Ruddlesden–Popper Sr3Ti2O7 in I4/mmm, No. 139, -2.4% uniaxial strain along [110]
functional: LAK
conduction-band effective mass: 0.68 m0

Hf5S7Se3 in P3m1
functional: r²SCAN+D3(BJ)
conduction-band effective mass: 0.55 m0